First-principles data

[DD-PBE0 on HSE06 geometries] monoclinic ZrO2 (P21/c), F on O's site next to interstitial H, charge +1, spin 1/2, on the O site with 3 Zr at a mean 2.09 Å, about C1 symmetry, nucleus: F with 3 Zr at 2.21 to 2.29 Å, 1 H at 2.31 Å and 1 O at 2.49 Å, part of the defect, 2.23 Å from the atom with the most spin (remark: this charge is never the stable one): ¹⁹F isotropic hfc constant = -1.26 MHz, anisotropic ¹⁹F hyperfine constant b (A∥ = a + 2b) = 4.06 MHz, Voronoi spin population of the atom = 0.009 electrons